Relaxed structures from a DFT study of Re at the coincidence interface of Mo(110) with two sheets of graphene

They can include metastable forms and reference structures, such as a clean host or a free molecule. Learned potentials proposed many of the starting structures, and made any amorphous part.

A periodic cell (C88Mo95Re), relaxed in r2SCAN+rVV10 with the first 60 atoms held:
184
Lattice="1.8149 10.2666 0 -9.9819 5.1333 0 1.5356 -0.8638 19.158" pbc="T T T"
C -5.473 10.73 13.515
C -4.086 11.024 13.556
C -4.894 8.398 13.664
C -3.52 8.694 13.7
C -5.863 9.403 13.68
C -3.122 10.023 13.72
C -6.438 11.729 13.681
C -6.036 13.057 13.738
C -4.665 13.352 13.743
C -3.699 12.345 13.768
C -5.284 7.086 13.942
C -6.088 4.4 14.004
C 2.191 6.304 14.019
C -2.564 7.698 13.98
C -7.204 9.109 14.049
C -6.99 14.052 14.034
C -4.173 2.376 14.132
C -4.732 4.732 14.127
C -8.411 5.111 14.133
C -7.046 5.419 14.098
C -4.325 6.07 14.054
C -2.96 6.374 14.087
C -6.639 6.76 14.107
C -1.772 10.313 14.091
C 1.794 4.966 14.169
C 1.209 7.289 14.19
C -7.604 7.77 14.231
C -1.184 7.99 14.183
C 1.611 8.627 14.218
C -0.783 9.33 14.216
C 0.599 0.989 14.321
C -1.795 1.696 14.327
C 0.995 2.318 14.279
C -3.769 3.719 14.279
C -2.386 4.034 14.284
C 0.403 4.657 14.289
C -1.989 5.363 14.285
C -0.193 6.996 14.263
C 0.618 9.624 14.3
C -1.373 11.651 14.26
C -0.797 0.695 14.408
C -1.396 3.029 14.396
C 0.005 3.324 14.389
C -0.593 5.658 14.356
Mo -6.158 7.075 16.447
Mo 1.085 1.962 16.542
Mo -7.962 4.524 16.469
Mo -5.227 4.489 16.457
Mo -2.489 4.467 16.54
Mo -3.43 7.044 16.461
Mo 2.043 7.047 16.482
Mo -0.707 7.073 16.534
Mo -7.042 9.609 16.457
Mo -4.327 9.641 16.536
Mo -1.64 9.649 16.503
Mo 1.114 9.608 16.546
Mo -5.235 12.199 16.531
Mo -2.529 12.222 16.48
Mo -1.604 1.899 16.568
Mo 0.206 4.518 16.552
Mo -0.414 2.797 1.743
Mo -9.494 5.363 1.738
Mo -6.781 5.371 1.73
Mo -4.06 5.371 1.739
Mo -7.681 7.931 1.73
Mo -4.964 7.937 1.736
Mo -2.232 7.927 1.749
Mo 0.487 7.933 1.745
Mo -8.589 10.502 1.743
Mo -5.869 10.498 1.736
Mo -3.142 10.494 1.745
Mo -0.421 10.501 1.744
Mo -6.775 13.066 1.734
Mo -4.057 13.066 1.738
Mo -3.146 2.801 1.751
Mo -1.324 5.366 1.75
Mo -1.328 1.516 3.974
Mo -7.681 4.088 3.959
Mo -4.958 4.094 3.96
Mo -2.232 4.086 3.974
Mo 0.481 4.085 3.97
Mo -8.592 6.65 3.963
Mo -3.137 6.648 3.969
Mo -5.872 6.658 3.958
Mo -0.426 6.656 3.985
Mo -6.781 9.219 3.96
Mo -4.04 9.212 3.965
Mo -1.321 9.211 3.975
Mo 1.391 9.221 3.969
Mo -7.689 11.791 3.968
Mo -4.955 11.786 3.954
Mo -2.231 11.786 3.966
Mo -5.867 10.505 6.138
Mo 0.491 0.226 6.203
Mo -3.135 2.821 6.198
Mo -0.427 2.779 6.212
Mo -6.778 5.374 6.185
Mo -4.051 5.388 6.189
Mo -1.343 5.368 6.226
Mo 1.366 5.364 6.196
Mo -7.712 7.925 6.187
Mo -4.955 7.935 6.151
Re -2.231 7.926 6.217
Mo 0.485 7.941 6.23
Mo -3.116 10.513 6.168
Mo -0.407 10.496 6.21
Mo -6.771 13.075 6.162
Mo -4.032 13.095 6.171
Mo -1.334 1.512 8.322
Mo -7.688 4.119 8.348
Mo -2.228 4.078 8.337
Mo -5.867 6.652 8.322
Mo -6.763 9.201 8.303
Mo -4.065 9.25 8.293
Mo -7.648 11.757 8.328
Mo -4.951 11.828 8.289
Mo -4.93 4.082 8.354
Mo 0.481 4.108 8.413
Mo -8.612 6.672 8.399
Mo -3.145 6.676 8.393
Mo -0.419 6.65 8.415
Mo -1.347 9.227 8.392
Mo 1.38 9.187 8.396
Mo -2.215 11.768 8.372
C -6.494 10.407 10.441
C -5.09 10.701 10.427
C -5.895 8.072 10.462
C -4.495 8.37 10.515
C -6.892 9.073 10.547
C -4.096 9.696 10.525
C -2.706 10.014 10.53
C -4.69 12.032 10.518
C -5.688 13.036 10.49
C -7.104 4.106 10.6
C -5.701 4.399 10.643
C -5.3 5.739 10.634
C 1.123 5.961 10.617
C -6.295 6.734 10.586
C -7.479 11.414 10.581
C -3.294 12.343 10.601
C -7.083 12.746 10.581
C -7.692 6.438 10.729
C 0.164 6.977 10.747
C -3.518 7.358 10.682
C -2.147 7.663 10.709
C -8.281 8.76 10.685
C -1.739 9.006 10.691
C -2.303 11.356 10.715
C -4.711 3.414 10.768
C 0.72 4.619 10.794
C -8.091 5.1 10.763
C -3.911 6.032 10.785
C 0.574 8.314 10.832
C 1.936 8.622 10.825
C 1.308 2.292 10.891
C -1.192 6.645 10.856
C -0.385 9.333 10.89
C 2.338 9.941 11
C -3.357 3.707 11.114
C -2.956 5.035 11.087
C -1.587 5.334 11.139
C -0.965 11.649 11.114
C -0.62 4.327 11.16
C 0.002 10.644 11.182
C -0.434 0.667 11.258
C -0.037 2.001 11.257
C -2.396 2.707 11.314
C -1.009 3.004 11.368
Mo -6.164 3.217 18.649
Mo -7.05 5.78 18.642
Mo -4.332 5.793 18.638
Mo -5.224 8.355 18.644
Mo 0.213 0.649 18.711
Mo -3.447 3.213 18.682
Mo -0.699 3.218 18.721
Mo 2.047 3.226 18.675
Mo -1.609 5.786 18.701
Mo 1.134 5.793 18.678
Mo -2.512 8.34 18.673
Mo 0.206 8.346 18.684
Mo 2.923 8.355 18.673
Mo -6.143 10.931 18.654
Mo -3.435 10.904 18.666
Mo -0.723 10.905 18.689

A periodic cell (C88Mo95Re), relaxed in r2SCAN+rVV10 with the first 60 atoms held:
184
Lattice="1.8149 10.2666 0 -9.9819 5.1333 0 1.5356 -0.8638 19.158" pbc="T T T"
C -5.473 10.73 13.515
C -4.086 11.024 13.556
C -4.894 8.398 13.664
C -3.52 8.694 13.7
C -5.863 9.403 13.68
C -3.122 10.023 13.72
C -6.438 11.729 13.681
C -6.036 13.057 13.738
C -4.665 13.352 13.743
C -3.699 12.345 13.768
C -5.284 7.086 13.942
C -6.088 4.4 14.004
C 2.191 6.304 14.019
C -2.564 7.698 13.98
C -7.204 9.109 14.049
C -6.99 14.052 14.034
C -4.173 2.376 14.132
C -4.732 4.732 14.127
C -8.411 5.111 14.133
C -7.046 5.419 14.098
C -4.325 6.07 14.054
C -2.96 6.374 14.087
C -6.639 6.76 14.107
C -1.772 10.313 14.091
C 1.794 4.966 14.169
C 1.209 7.289 14.19
C -7.604 7.77 14.231
C -1.184 7.99 14.183
C 1.611 8.627 14.218
C -0.783 9.33 14.216
C 0.599 0.989 14.321
C -1.795 1.696 14.327
C 0.995 2.318 14.279
C -3.769 3.719 14.279
C -2.386 4.034 14.284
C 0.403 4.657 14.289
C -1.989 5.363 14.285
C -0.193 6.996 14.263
C 0.618 9.624 14.3
C -1.373 11.651 14.26
C -0.797 0.695 14.408
C -1.396 3.029 14.396
C 0.005 3.324 14.389
C -0.593 5.658 14.356
Mo -6.158 7.075 16.447
Mo 1.085 1.962 16.542
Mo -7.962 4.524 16.469
Mo -5.227 4.489 16.457
Mo -2.489 4.467 16.54
Mo -3.43 7.044 16.461
Mo 2.043 7.047 16.482
Mo -0.707 7.073 16.534
Mo -7.042 9.609 16.457
Mo -4.327 9.641 16.536
Mo -1.64 9.649 16.503
Mo 1.114 9.608 16.546
Mo -5.235 12.199 16.531
Mo -2.529 12.222 16.48
Mo -1.604 1.899 16.568
Mo 0.206 4.518 16.552
Mo -0.414 2.797 1.744
Mo -9.493 5.363 1.738
Mo -6.782 5.371 1.726
Mo -4.059 5.373 1.744
Mo -7.679 7.931 1.73
Mo -4.964 7.939 1.736
Mo -2.232 7.928 1.748
Mo 0.489 7.933 1.745
Mo -8.584 10.499 1.743
Mo -5.87 10.5 1.733
Mo -3.142 10.497 1.74
Mo -0.423 10.499 1.747
Mo -6.775 13.066 1.733
Mo -4.056 13.068 1.736
Mo -3.145 2.802 1.752
Mo -1.324 5.369 1.753
Mo -1.326 1.518 3.973
Mo -7.678 4.089 3.959
Mo -4.96 4.094 3.96
Mo -2.234 4.087 3.975
Mo 0.487 4.085 3.971
Mo -8.589 6.652 3.964
Mo -5.872 6.658 3.957
Mo -3.144 6.653 3.977
Mo -0.42 6.654 3.98
Mo -6.775 9.215 3.964
Mo -4.046 9.215 3.959
Mo -1.321 9.213 3.974
Mo 1.393 9.224 3.968
Mo -7.684 11.79 3.967
Mo -4.956 11.786 3.953
Mo -2.232 11.785 3.965
Mo -5.866 10.506 6.137
Mo 0.496 0.23 6.202
Mo -3.136 2.813 6.195
Mo -0.43 2.79 6.212
Mo -6.773 5.381 6.184
Mo -4.058 5.381 6.187
Mo -1.342 5.366 6.223
Mo 1.372 5.364 6.195
Mo -7.703 7.925 6.189
Re -4.957 7.938 6.154
Mo -2.232 7.927 6.215
Mo 0.496 7.941 6.228
Mo -3.123 10.506 6.172
Mo -0.402 10.504 6.208
Mo -6.774 13.084 6.161
Mo -4.032 13.088 6.173
Mo -1.329 1.516 8.323
Mo -7.684 4.119 8.344
Mo -2.231 4.08 8.333
Mo -5.865 6.643 8.32
Mo -6.752 9.195 8.297
Mo -4.073 9.258 8.302
Mo -7.643 11.757 8.33
Mo -4.954 11.829 8.292
Mo -4.931 4.08 8.354
Mo 0.483 4.108 8.412
Mo -0.41 6.644 8.422
Mo -8.613 6.676 8.396
Mo -3.148 6.681 8.385
Mo -1.344 9.228 8.391
Mo 1.383 9.193 8.399
Mo -2.216 11.768 8.372
C -6.505 10.398 10.441
C -5.101 10.692 10.432
C -5.907 8.063 10.462
C -4.508 8.36 10.521
C -6.905 9.064 10.543
C -4.109 9.687 10.535
C -2.719 10.005 10.535
C -4.701 12.024 10.521
C -5.7 13.027 10.487
C -7.117 4.097 10.596
C -5.713 4.39 10.642
C -5.312 5.73 10.629
C 1.111 5.951 10.62
C -6.308 6.725 10.579
C -7.491 11.405 10.582
C -3.306 12.334 10.603
C -7.096 12.736 10.579
C -7.705 6.429 10.724
C 0.152 6.967 10.747
C -3.531 7.348 10.688
C -2.161 7.654 10.714
C -8.293 8.751 10.685
C -1.752 8.995 10.696
C -2.315 11.346 10.716
C -4.724 3.405 10.77
C 0.708 4.611 10.796
C -8.104 5.091 10.757
C -3.924 6.023 10.79
C 0.561 8.305 10.829
C 1.923 8.612 10.82
C 1.296 2.283 10.888
C -1.206 6.635 10.856
C -0.399 9.323 10.894
C 2.325 9.932 10.989
C -3.37 3.698 11.119
C -2.97 5.026 11.095
C -1.601 5.324 11.142
C -0.978 11.639 11.117
C -0.448 0.659 11.25
C -0.633 4.317 11.162
C -0.011 10.634 11.183
C -0.05 1.992 11.253
C -2.409 2.698 11.316
C -1.022 2.995 11.367
Mo -6.163 3.217 18.649
Mo -7.05 5.781 18.641
Mo -4.331 5.792 18.638
Mo -5.224 8.354 18.643
Mo 0.213 0.65 18.71
Mo -3.447 3.213 18.681
Mo -0.699 3.219 18.723
Mo 2.047 3.227 18.676
Mo -1.609 5.786 18.703
Mo 1.135 5.792 18.679
Mo -2.512 8.34 18.672
Mo 0.206 8.346 18.684
Mo 2.923 8.355 18.674
Mo -6.143 10.931 18.654
Mo -3.434 10.905 18.664
Mo -0.722 10.905 18.69

A periodic cell (C88Mo95Re), relaxed in r2SCAN+rVV10 with the first 60 atoms held:
184
Lattice="1.8149 10.2666 0 -9.9819 5.1333 0 1.5356 -0.8638 19.158" pbc="T T T"
C -5.473 10.73 13.515
C -4.086 11.024 13.556
C -4.894 8.398 13.664
C -3.52 8.694 13.7
C -5.863 9.403 13.68
C -3.122 10.023 13.72
C -6.438 11.729 13.681
C -6.036 13.057 13.738
C -4.665 13.352 13.743
C -3.699 12.345 13.768
C -5.284 7.086 13.942
C -6.088 4.4 14.004
C 2.191 6.304 14.019
C -2.564 7.698 13.98
C -7.204 9.109 14.049
C -6.99 14.052 14.034
C -4.173 2.376 14.132
C -4.732 4.732 14.127
C -8.411 5.111 14.133
C -7.046 5.419 14.098
C -4.325 6.07 14.054
C -2.96 6.374 14.087
C -6.639 6.76 14.107
C -1.772 10.313 14.091
C 1.794 4.966 14.169
C 1.209 7.289 14.19
C -7.604 7.77 14.231
C -1.184 7.99 14.183
C 1.611 8.627 14.218
C -0.783 9.33 14.216
C 0.599 0.989 14.321
C -1.795 1.696 14.327
C 0.995 2.318 14.279
C -3.769 3.719 14.279
C -2.386 4.034 14.284
C 0.403 4.657 14.289
C -1.989 5.363 14.285
C -0.193 6.996 14.263
C 0.618 9.624 14.3
C -1.373 11.651 14.26
C -0.797 0.695 14.408
C -1.396 3.029 14.396
C 0.005 3.324 14.389
C -0.593 5.658 14.356
Mo -6.158 7.075 16.447
Mo 1.085 1.962 16.542
Mo -7.962 4.524 16.469
Mo -5.227 4.489 16.457
Mo -2.489 4.467 16.54
Mo -3.43 7.044 16.461
Mo 2.043 7.047 16.482
Mo -0.707 7.073 16.534
Mo -7.042 9.609 16.457
Mo -4.327 9.641 16.536
Mo -1.64 9.649 16.503
Mo 1.114 9.608 16.546
Mo -5.235 12.199 16.531
Mo -2.529 12.222 16.48
Mo -1.604 1.899 16.568
Mo 0.206 4.518 16.552
Mo -0.412 2.794 1.739
Mo -9.494 5.36 1.741
Mo -6.78 5.368 1.732
Mo -4.058 5.368 1.744
Mo -1.321 5.363 1.748
Mo -7.68 7.928 1.729
Mo -4.963 7.935 1.734
Mo -2.232 7.923 1.744
Mo 0.488 7.931 1.746
Mo -8.585 10.498 1.74
Mo -5.87 10.497 1.733
Mo -3.141 10.491 1.746
Mo -0.422 10.496 1.749
Mo -6.776 13.065 1.738
Mo -4.054 13.062 1.742
Mo -3.143 2.797 1.753
Mo -1.327 1.512 3.977
Mo -7.681 4.083 3.963
Mo -4.955 4.087 3.962
Mo -2.229 4.079 3.974
Mo 0.484 4.078 3.968
Mo -8.592 6.645 3.965
Mo -3.135 6.645 3.969
Mo -0.42 6.648 3.978
Mo -5.871 6.653 3.957
Mo -6.78 9.213 3.958
Mo -4.044 9.211 3.96
Mo -1.318 9.21 3.976
Mo 1.388 9.221 3.977
Mo -7.689 11.786 3.968
Mo -4.955 11.781 3.956
Mo -2.226 11.78 3.972
Mo -5.874 10.499 6.139
Mo 0.492 0.22 6.205
Mo -3.133 2.815 6.199
Mo -0.429 2.774 6.214
Mo 1.369 5.349 6.195
Mo -6.773 5.366 6.184
Mo -4.055 5.38 6.185
Mo -1.339 5.362 6.226
Mo -7.706 7.918 6.188
Mo -4.954 7.931 6.155
Mo -2.223 7.931 6.215
Mo 0.489 7.938 6.229
Mo -3.113 10.508 6.17
Re -0.402 10.5 6.212
Mo -6.778 13.068 6.163
Mo -4.03 13.08 6.173
Mo -1.329 1.508 8.323
Mo -7.687 4.109 8.341
Mo -2.229 4.072 8.335
Mo -5.868 6.642 8.326
Mo -6.763 9.192 8.31
Mo -4.074 9.256 8.305
Mo -7.654 11.756 8.335
Mo -4.953 11.82 8.287
Mo -4.929 4.074 8.353
Mo 0.481 4.098 8.414
Mo -0.412 6.636 8.423
Mo -8.612 6.665 8.398
Mo -3.144 6.674 8.395
Mo -1.343 9.217 8.392
Mo 1.369 9.197 8.385
Mo -2.205 11.755 8.363
C -5.09 10.645 10.426
C -5.895 8.018 10.472
C -4.496 8.314 10.521
C -4.097 9.642 10.535
C -2.707 9.959 10.536
C -6.493 10.352 10.458
C -4.69 11.98 10.511
C -5.689 12.982 10.479
C -7.105 4.053 10.589
C -5.701 4.346 10.639
C -5.3 5.685 10.636
C 1.123 5.908 10.636
C -6.295 6.681 10.588
C -6.892 9.02 10.558
C -7.479 11.359 10.591
C -3.293 12.29 10.588
C -7.084 12.69 10.581
C -8.092 5.046 10.748
C -7.693 6.385 10.718
C -3.519 7.303 10.694
C -2.148 7.609 10.715
C -8.282 8.707 10.682
C -1.74 8.952 10.7
C -2.303 11.302 10.71
C -4.711 3.361 10.76
C 0.719 4.567 10.799
C -3.913 5.978 10.797
C 0.164 6.924 10.768
C 1.934 8.567 10.826
C 1.307 2.238 10.877
C -1.194 6.591 10.869
C 0.572 8.259 10.856
C -0.387 9.277 10.91
C 2.336 9.886 10.986
C -3.359 3.652 11.116
C -2.959 4.981 11.097
C -1.59 5.28 11.145
C -0.968 11.595 11.114
C -0.437 0.613 11.248
C -0.04 1.946 11.24
C -0.622 4.272 11.158
C -0.001 10.589 11.189
C -2.398 2.653 11.309
C -1.011 2.949 11.357
Mo -7.048 5.778 18.642
Mo -4.331 5.79 18.639
Mo -5.223 8.353 18.643
Mo 0.213 0.647 18.71
Mo -6.163 3.215 18.65
Mo -3.447 3.211 18.683
Mo -0.699 3.217 18.721
Mo 2.048 3.224 18.675
Mo -1.608 5.785 18.702
Mo 1.135 5.791 18.677
Mo -2.512 8.339 18.672
Mo 0.206 8.345 18.684
Mo 2.924 8.354 18.675
Mo -6.142 10.93 18.654
Mo -3.434 10.904 18.666
Mo -0.722 10.903 18.69

A slab (C88Mo95Re), relaxed in r2SCAN+rVV10 with the first 60 atoms held:
184
Lattice="1.8149 10.2666 0 -9.9819 5.1333 0 0 0 30.06" pbc="T T F"
C -5.473 10.73 9.573
C -4.086 11.024 9.614
C -4.894 8.398 9.722
C -5.863 9.403 9.737
C -6.438 11.729 9.739
C -3.52 8.694 9.757
C -3.122 10.023 9.778
C -3.699 12.345 9.825
C -6.036 13.057 9.795
C -4.665 13.352 9.801
C -5.284 7.086 10
C -2.564 7.698 10.038
C -6.088 4.4 10.061
C -4.325 6.07 10.112
C -2.96 6.374 10.145
C -7.204 9.109 10.107
C -1.772 10.313 10.148
C -7.791 11.437 10.077
C -6.99 14.052 10.092
C -4.173 2.376 10.19
C -4.732 4.732 10.185
C -8.411 5.111 10.191
C -7.046 5.419 10.156
C -6.639 6.76 10.165
C 1.209 7.289 10.248
C -1.184 7.99 10.241
C -8.188 10.099 10.226
C -3.769 3.719 10.337
C -2.386 4.034 10.342
C 0.403 4.657 10.347
C -1.989 5.363 10.343
C -0.193 6.996 10.321
C -8.987 7.451 10.337
C -7.604 7.77 10.289
C -0.783 9.33 10.274
C -1.373 11.651 10.318
C -8.371 13.76 10.276
C -1.795 1.696 10.385
C 0.005 3.324 10.447
C -0.593 5.658 10.414
C -9.383 6.122 10.379
C 0.618 9.624 10.358
C -0.797 0.695 10.466
C -1.396 3.029 10.454
Mo -7.962 4.524 12.526
Mo -5.227 4.489 12.514
Mo -3.43 7.044 12.519
Mo -6.158 7.075 12.505
Mo -7.042 9.609 12.515
Mo -7.939 12.18 12.54
Mo -2.529 12.222 12.537
Mo -1.604 1.899 12.626
Mo -2.489 4.467 12.597
Mo 0.206 4.518 12.61
Mo -8.897 7.095 12.6
Mo -0.707 7.073 12.592
Mo -4.327 9.641 12.594
Mo -1.64 9.649 12.56
Mo 1.114 9.608 12.603
Mo -5.235 12.199 12.588
C -4.445 9.755 6.49
C -3.07 10.063 6.544
C -5.425 10.763 6.479
C -5.022 12.093 6.534
C -4.847 8.427 6.586
C -2.092 9.057 6.619
C -6.8 10.455 6.561
C -2.669 11.392 6.637
C -7.777 11.461 6.62
C -3.649 12.398 6.63
C -7.375 12.791 6.634
C -6.001 13.098 6.621
C 0.834 6.022 6.74
C -0.145 7.028 6.739
C -3.868 7.423 6.681
C -2.495 7.728 6.673
C -6.219 8.123 6.689
C 0.257 8.357 6.723
C -7.199 9.129 6.685
C -0.722 9.364 6.716
C -8.351 13.796 6.737
C -5.065 3.455 6.78
C -7.416 4.156 6.755
C -6.043 4.462 6.8
C -5.642 5.791 6.83
C -4.269 6.099 6.813
C -1.518 6.723 6.777
C -6.619 6.799 6.819
C -0.322 10.69 6.824
C -1.303 11.695 6.811
C -7.951 15.122 6.849
C -0.764 0.727 6.923
C -2.717 2.755 6.934
C -3.696 3.762 6.899
C 0.435 4.697 6.861
C -3.293 5.092 6.9
C -8.392 5.16 6.858
C -1.919 5.398 6.896
C -7.99 6.49 6.901
C -8.968 7.497 6.948
C -8.567 8.825 6.851
C -0.361 2.056 6.994
C -1.342 3.062 7.002
C -0.939 4.393 6.956
Mo -6.163 3.215 14.707
Mo -3.447 3.212 14.74
Mo -7.049 5.778 14.701
Mo -4.332 5.79 14.698
Mo -2.512 8.337 14.733
Mo 0.204 8.345 14.741
Mo -7.935 8.355 14.732
Mo -5.223 8.352 14.702
Mo -8.848 10.925 14.735
Mo -6.142 10.929 14.714
Mo -3.435 10.903 14.725
Mo -0.722 10.904 14.748
Mo -7.059 13.488 14.736
Mo -0.7 3.217 14.781
Mo -9.771 5.78 14.768
Mo -1.611 5.783 14.761
Mo -1.617 1.932 16.972
Mo -7.954 4.494 16.956
Mo -5.245 4.502 16.957
Mo -2.526 4.505 16.964
Mo 0.213 4.498 16.969
Mo -8.858 7.062 16.961
Mo -6.14 7.063 16.953
Mo -3.43 7.068 16.956
Mo -0.698 7.063 16.97
Mo -7.047 9.632 16.959
Mo -4.333 9.633 16.952
Mo -1.615 9.628 16.968
Mo 1.11 9.634 16.973
Mo -7.958 12.202 16.963
Mo -5.238 12.198 16.957
Mo -2.524 12.201 16.965
Mo -6.147 3.22 19.194
Mo -3.429 3.216 19.196
Mo -0.702 3.216 19.189
Mo -9.777 5.778 19.187
Mo -7.053 5.782 19.191
Mo -4.332 5.783 19.194
Mo -1.61 5.782 19.193
Mo -7.957 8.349 19.189
Mo -5.237 8.348 19.189
Mo -2.518 8.35 19.192
Mo 0.205 8.348 19.198
Mo -8.864 10.916 19.195
Mo -6.14 10.919 19.186
Mo -3.427 10.916 19.193
Mo -0.706 10.917 19.199
Mo -7.052 13.482 19.192
Mo -1.608 1.936 21.429
Mo -7.959 4.501 21.43
Mo -5.244 4.499 21.431
Mo -2.516 4.497 21.432
Mo 0.201 4.504 21.422
Mo -8.871 7.063 21.415
Mo -6.14 7.061 21.422
Mo -3.425 7.066 21.431
Mo -0.698 7.068 21.434
Mo -7.049 9.635 21.414
Mo -4.332 9.629 21.428
Mo -1.609 9.637 21.431
Mo 1.115 9.633 21.432
Mo -7.962 12.198 21.431
Mo -5.24 12.198 21.429
Mo -2.518 12.198 21.43
Mo -9.764 5.8 23.549
Re -7.96 8.349 23.468
Mo -6.156 10.899 23.549
Mo -6.149 3.209 23.558
Mo -3.424 3.217 23.558
Mo -0.68 3.226 23.568
Mo -7.052 5.799 23.568
Mo -4.336 5.784 23.557
Mo -1.603 5.782 23.556
Mo -5.259 8.339 23.569
Mo -2.519 8.351 23.559
Mo 0.209 8.357 23.556
Mo -8.869 10.897 23.566
Mo -3.431 10.907 23.559
Mo -0.696 10.927 23.559
Mo -7.052 13.482 23.56

A slab (C88Mo95Re), relaxed in r2SCAN+rVV10 with the first 60 atoms held:
184
Lattice="1.8149 10.2666 0 -9.9819 5.1333 0 0 0 30.06" pbc="T T F"
C -5.473 10.73 9.573
C -4.086 11.024 9.614
C -4.894 8.398 9.722
C -5.863 9.403 9.737
C -6.438 11.729 9.739
C -3.52 8.694 9.757
C -3.122 10.023 9.778
C -3.699 12.345 9.825
C -6.036 13.057 9.795
C -4.665 13.352 9.801
C -5.284 7.086 10
C -2.564 7.698 10.038
C -6.088 4.4 10.061
C -4.325 6.07 10.112
C -2.96 6.374 10.145
C -7.204 9.109 10.107
C -1.772 10.313 10.148
C -7.791 11.437 10.077
C -6.99 14.052 10.092
C -4.173 2.376 10.19
C -4.732 4.732 10.185
C -8.411 5.111 10.191
C -7.046 5.419 10.156
C -6.639 6.76 10.165
C 1.209 7.289 10.248
C -1.184 7.99 10.241
C -8.188 10.099 10.226
C -3.769 3.719 10.337
C -2.386 4.034 10.342
C 0.403 4.657 10.347
C -1.989 5.363 10.343
C -0.193 6.996 10.321
C -8.987 7.451 10.337
C -7.604 7.77 10.289
C -0.783 9.33 10.274
C -1.373 11.651 10.318
C -8.371 13.76 10.276
C -1.795 1.696 10.385
C 0.005 3.324 10.447
C -0.593 5.658 10.414
C -9.383 6.122 10.379
C 0.618 9.624 10.358
C -0.797 0.695 10.466
C -1.396 3.029 10.454
Mo -7.962 4.524 12.526
Mo -5.227 4.489 12.514
Mo -3.43 7.044 12.519
Mo -6.158 7.075 12.505
Mo -7.042 9.609 12.515
Mo -7.939 12.18 12.54
Mo -2.529 12.222 12.537
Mo -1.604 1.899 12.626
Mo -2.489 4.467 12.597
Mo 0.206 4.518 12.61
Mo -8.897 7.095 12.6
Mo -0.707 7.073 12.592
Mo -4.327 9.641 12.594
Mo -1.64 9.649 12.56
Mo 1.114 9.608 12.603
Mo -5.235 12.199 12.588
C -4.258 9.516 6.528
C -5.239 10.523 6.498
C -4.835 11.854 6.529
C -4.66 8.189 6.632
C -2.883 9.824 6.579
C -6.613 10.216 6.585
C -7.591 11.222 6.64
C -2.482 11.153 6.647
C -3.461 12.16 6.624
C -7.188 12.552 6.63
C -5.814 12.859 6.601
C -7.229 3.918 6.726
C -3.682 7.185 6.736
C -2.309 7.49 6.735
C -6.032 7.885 6.718
C -1.907 8.818 6.668
C -7.012 8.891 6.714
C -0.535 9.125 6.745
C -8.165 13.557 6.734
C -4.878 3.217 6.768
C -5.857 4.223 6.783
C -8.206 4.922 6.832
C -5.455 5.551 6.836
C 1.022 5.784 6.778
C -4.083 5.86 6.847
C -1.331 6.486 6.836
C -6.432 6.559 6.828
C 0.042 6.79 6.786
C 0.444 8.118 6.75
C -0.134 10.452 6.829
C -1.115 11.457 6.815
C -7.764 14.884 6.83
C -0.576 0.488 6.913
C -2.53 2.517 6.936
C -3.509 3.523 6.903
C 0.622 4.458 6.896
C -3.107 4.853 6.929
C -1.732 5.16 6.942
C -7.804 6.251 6.892
C -8.379 8.586 6.874
C -0.174 1.817 6.992
C -1.155 2.823 7.012
C -0.751 4.154 6.988
C -8.781 7.257 6.951
Mo -6.164 3.215 14.707
Mo -3.447 3.212 14.74
Mo -7.049 5.778 14.701
Mo -4.332 5.789 14.697
Mo -2.513 8.337 14.733
Mo 0.205 8.344 14.742
Mo -7.935 8.356 14.732
Mo -5.223 8.353 14.702
Mo -8.848 10.925 14.736
Mo -6.142 10.929 14.715
Mo -3.435 10.903 14.724
Mo -0.722 10.903 14.747
Mo -7.059 13.487 14.735
Mo -0.7 3.216 14.78
Mo -9.771 5.779 14.768
Mo -1.61 5.783 14.761
Mo -6.142 7.062 16.949
Mo -1.616 1.933 16.971
Mo -7.955 4.495 16.956
Mo -5.244 4.503 16.954
Mo -2.525 4.504 16.962
Mo 0.214 4.499 16.97
Mo -8.858 7.062 16.962
Mo -3.431 7.07 16.956
Mo -0.7 7.063 16.972
Mo -7.046 9.631 16.961
Mo -4.334 9.632 16.953
Mo -1.615 9.63 16.967
Mo 1.11 9.633 16.971
Mo -7.955 12.199 16.967
Mo -5.236 12.197 16.955
Mo -2.523 12.202 16.96
Mo -6.147 3.217 19.191
Mo -3.429 3.214 19.191
Mo -0.701 3.215 19.188
Mo -9.774 5.783 19.189
Mo -7.051 5.785 19.19
Mo -4.333 5.783 19.19
Mo -1.613 5.783 19.19
Mo -7.956 8.349 19.192
Mo -5.236 8.348 19.192
Mo 0.205 8.349 19.197
Mo -2.525 8.353 19.195
Mo -8.864 10.914 19.197
Mo -6.137 10.911 19.196
Mo -3.428 10.915 19.192
Mo -0.706 10.916 19.197
Mo -7.049 13.481 19.19
Mo -1.61 1.93 21.425
Mo -7.959 4.509 21.423
Mo -5.24 4.499 21.424
Mo -2.518 4.489 21.424
Mo 0.201 4.499 21.423
Mo -8.867 7.068 21.425
Mo -6.139 7.073 21.425
Mo -3.426 7.066 21.423
Mo -0.703 7.066 21.425
Mo -7.049 9.631 21.423
Re -4.33 9.632 21.426
Mo -1.612 9.633 21.425
Mo 1.12 9.632 21.425
Mo -7.959 12.199 21.425
Mo -5.238 12.197 21.423
Mo -2.523 12.193 21.426
Mo -2.522 8.351 23.541
Mo -8.864 10.914 23.549
Mo -6.139 10.914 23.54
Mo -3.427 10.915 23.549
Mo -6.148 3.22 23.553
Mo -3.425 3.213 23.553
Mo -0.703 3.214 23.555
Mo -9.773 5.784 23.554
Mo -7.053 5.784 23.555
Mo -4.328 5.781 23.552
Mo -1.612 5.783 23.551
Mo -5.236 8.348 23.55
Mo 0.203 8.348 23.55
Mo -7.961 8.352 23.55
Mo -0.7 10.913 23.55
Mo -7.049 13.479 23.553
